Computed values

C2H6Se6 (P21/c), at 2 GPa
functional: r²SCAN+D3(BJ)
maximum first-shell bond length around carbon: 1.442 angstrom
ΔV/V: -14.28 %